First-principles data

r2SCAN predicts that the Si vacancy on Si-terminated ThSi2-type LaSi2(112) (ideal cut, lowest-energy termination) (remark: not checked against measurements; this ideal face wouldn't be stable in equilibrium) has an E_f^eff at 300 °C (relative to stoichiometric bulk) of 0.96 eV.

PBEsol predicts that the W adatom on Si-terminated W5Si3-type W5Si3(100) (ideal cut, lowest-energy termination) (remark: not checked against measurements) has an E_f^eff at 300 °C (relative to stoichiometric bulk) of 0.80 eV.

r2SCAN gives the Hf vacancy on Hf/Si-terminated CuAl2-type Hf2Si(101) (ideal cut, lowest-energy termination) (remark: not checked against measurements; may include the magnetism of the slab's underside; uses lower magnetic states in which it wasn't relaxed; this ideal face wouldn't be stable in equilibrium) an E_f^eff at 300 °C (relative to stoichiometric bulk) of 0.53 eV.

RPBE predicts that the silicon vacancy on the niobium/silicon-terminated (11-20) face of C40-type NbSi2 (ideal cut, lowest-energy termination) (remark: not checked against measurements; its lowest form is Si vacancy plus Si on Nb's site plus Nb on Si's site; this ideal face wouldn't be stable in equilibrium) has an E_f^eff at 300 °C (relative to stoichiometric bulk) of 1.23 eV.

RPBE gives an Al vacancy defect (v_Al) in RhAl (#221) (remark: the same calculation in r2SCAN missed its lab check on diffusion in compounds) a defect formation energy (effective), E_f^eff, for the on-stoichiometry crystal at 300 °C of 0.76 eV.

r2SCAN predicts that a vacant Si site on the Ca/Si-terminated (001) facet of CaSi (structure type CrB) (ideal cut) (remark: not checked against measurements; uses lower magnetic states in which it wasn't relaxed; this ideal face wouldn't be stable in equilibrium) has an E_f^eff at 300 °C (relative to stoichiometric bulk) of -0.02 eV.

RPBE gives interstitial Sc (Sc_i) in Al3Sc (#221) (remark: not checked against measurements; its lowest form is Sc on Al's site plus Al interstitial) a defect formation energy (effective), E_f^eff, for the on-stoichiometry crystal at 300 °C of 3.85 eV and an Eb (Sc on Al's site and Al interstitial, isolated defects minus complex) of 0.50 eV.

RPBE predicts that interstitial Al in Al3Ni (Pnma) (remark: not checked against measurements; its lowest form is Al on Ni's site plus Ni interstitial) has a defect formation energy (effective), E_f^eff, for the on-stoichiometry crystal at 300 °C of 1.84 eV and an Eb (Al on Ni's site and Ni interstitial, isolated defects minus complex) of 0.71 eV.

PBEsol gives surface V_Pd on Pd2Si(10-10) (Fe2P prototype, Pd/Si termination) (ideal cut, lowest-energy termination) (remark: not checked against measurements; the crystal distorts easily, so it may depend on the cell) an E_f^eff at 300 °C (relative to stoichiometric bulk) of 0.38 eV.

r2SCAN gives La_Al-V_Al pair in Al2La (#227) (remark: this method missed its lab check on diffusion in compounds) a defect formation energy (effective), E_f^eff, for the on-stoichiometry crystal at 300 °C of 2.66 eV.

PBEsol gives surface V_Si on ScSi(110) (CrB prototype, Si termination) (ideal cut, lowest-energy termination) (remark: not checked against measurements; this ideal face wouldn't be stable in equilibrium) an E_f^eff at 300 °C (relative to stoichiometric bulk) of 0.35 eV.

r2SCAN gives the Zr adatom on Al-terminated D023 Al3Zr(112) (ideal cut, lowest-energy termination) (remark: not checked against measurements; may include the magnetism of the slab's underside; uses lower magnetic states in which it wasn't relaxed) an E_f^eff at 300 °C (relative to stoichiometric bulk) of 1.70 eV.

r2SCAN predicts that Al on Mo's site paired with one Mo vacancy in Al8Mo3 (C2/m) (cell with β = 101°) (remark: this method missed its lab check on diffusion in compounds; uses lower magnetic states in which it wasn't relaxed) has a defect formation energy (effective), E_f^eff, for the on-stoichiometry crystal at 300 °C of 3.70 eV.

RPBE predicts that interstitial Si (Si_i) in RuSi (#221) (remark: not checked against measurements) has a defect formation energy (effective), E_f^eff, for the on-stoichiometry crystal at 300 °C of 5.68 eV.

PBEsol gives the lithium adatom on the aluminum/lithium-terminated (111) face of L1_2-ordered Al3Li (top atoms shifted to the lowest form found in the cut's own cell) (remark: not checked against measurements; this form of the face wouldn't be stable in equilibrium) an E_f^eff at 300 °C (relative to stoichiometric bulk) of 0.11 eV.

r2SCAN gives a Ti vacancy defect (v_Ti) in TiSi2 (#63) (remark: this method missed its lab check on diffusion in compounds) a defect formation energy (effective), E_f^eff, for the on-stoichiometry crystal at 300 °C of 0.90 eV.

PBEsol gives the Al vacancy on Al-terminated D022 Al3Hf(112) (top atoms shifted to the lowest form found in the cut's own cell) (remark: not checked against measurements; its lowest form is Hf vacancy plus Hf on Al's site) an E_f^eff at 300 °C (relative to stoichiometric bulk) of 0.99 eV.

PBEsol gives interstitial Al (Al_i) in Al4Ca (#139) (remark: not checked against measurements) a defect formation energy (effective), E_f^eff, for the on-stoichiometry crystal at 300 °C of 1.65 eV.

r2SCAN predicts that the surface vacancy V_Cu on Al/Cu-terminated CuAl(100) (C2/m structure) (ideal cut, lowest-energy termination, cell with β = 125°) (remark: not checked against measurements; this ideal face wouldn't be stable in equilibrium) has an E_f^eff at 300 °C (relative to stoichiometric bulk) of -0.05 eV.

RPBE gives the Al vacancy on Al-terminated CsCl-type RuAl(100) (ideal cut, lowest-energy termination) (remark: not checked against measurements; uses lower magnetic states in which it wasn't relaxed) an E_f^eff at 300 °C (relative to stoichiometric bulk) of 1.15 eV.

r2SCAN predicts that interstitial Al (Al_i) in Pt2Al3 (#164) (remark: not checked against measurements) has a defect formation energy (effective), E_f^eff, for the on-stoichiometry crystal at 300 °C of 1.48 eV.

PBEsol gives the Cu adatom on Al-terminated D513 Cu2Al3(0001) (top atoms shifted to the lowest form found in the cut's own cell) (remark: not checked against measurements; this form of the face wouldn't be stable in equilibrium) an E_f^eff at 300 °C (relative to stoichiometric bulk) of -0.05 eV.

PBEsol predicts that the Al vacancy on the Sc-terminated (100) surface of C15 Al2Sc (ideal cut, lowest-energy termination) (remark: not checked against measurements; its lowest form is Sc vacancy plus Sc on Al's site; this ideal face wouldn't be stable in equilibrium) has an E_f^eff at 300 °C (relative to stoichiometric bulk) of 0.53 eV.

PBEsol predicts that interstitial Si in LuSi (Cmcm) (remark: not checked against measurements) has a defect formation energy (effective), E_f^eff, for the on-stoichiometry crystal at 300 °C of 3.11 eV.